When Ta replacing Hf (Ta_Hf) in o-HfO2 (Pca21, no. 29) (charge -2, spin 1/2, about C1 symmetry, nucleus: Ta with 6 O at 2.06 to 2.37 Å, part of the defect and with the most spin) is calculated with PBEsol on HSE06 geometries (remark: transition-metal guests' couplings missed their lab check; this charge is never the stable one; much of the isotropic part may be the PAW potential's error; the PAW potential made test molecules' isotropic parts too large; the electron may be partly the host's own; the orbital term is left out, and may be large; the isotropic part lacks core polarization), the isotropic part a_iso of the ¹⁸¹Ta hyperfine tensor is -82.2 MHz.